Simulation summary

- Ti₂CSb(11-20) surface [R-3m, no. 166], 8.0-Å-thick slab: r2SCAN density of states within about 0.2 eV of the Fermi level 0.650 states/eV per atom
- LaBaSi₂(100) surface [Cmcm, no. 63], 6.8-Å-thick slab: PBEsol density of states within about 0.2 eV of the Fermi level 0.953 states/eV per atom